Computed values

- TiSn2O6 (P42/mnm, tetragonal): a search for surface states (r2SCAN) calculated reach of empty surface states into the gap 0.25 eV, calculated reach of filled surface states into the gap 0.40 eV, calculated part of the gap that surface states fill 0.64 eV
- HfReSi(11-21) surface (P-62m, hexagonal): r2SCAN surface energy 2.72 J/m2